rev-vdW-DF2 gives the band of the Si-O stretch of O bonded to Hf and Si (mixed with the Hf-O stretch of O bonded to Hf and Si; motion of the slab's own bonds; one mode per cell) at the reacting site before the step O-H* + O-HfBr3* → (O)2HfBr2* + HBr (earlier: HfBr4 binds at O-H and loses Br as HBr) on a-SiO2 with 4.1 surface OH sites per nm² (slab model with a cell area of 1.5 nm²) (remark: such values missed their lab check in r2SCAN+rVV10; one small patch, and a learned potential made the glass) a harmonic wavenumber of 1044 cm^-1.